According to PBEsol ΔSCF on r2SCAN+rVV10 geometries, a surface Al atom (bonded to 3 O, and to O of the adsorbate; 0.3 Å above the adsorbate-free surface's top heavy atom; one of 2 alike) beside intact adsorbed CoCp(CO)2 on clean α-Al2O3(0001) (coverage 0.73 per nm²) (remark: its lab check passed, but had no case like this) has an EB(Al 2p3/2) − EB(substrate Al 2p3/2) of 0.16 eV.